At the PET-OMAD-S (machine-learned potential) level, monoclinic YScNb3C4 (space group Cm, No. 8) shows an average volume per atom of 13.3 A^3/atom.

At the PET-OMat-S (machine-learned potential) level, monoclinic Cu13Co2 (space group C2/m, No. 12) shows a bulk elastic modulus of 148 GPa.